At the HSEsol level, trigonal HfSnPtTe6 (No. 156) (at 4.5 GPa) shows a DOS near E_F (about ±0.2 eV) of 0.257 states/eV per atom.
According to BLYP, tetragonal TlTe (No. 140) (lattice parameters set to TlSe values) (remark: without LO-TO splitting) has an ω_max(Γ) of 145 cm⁻¹.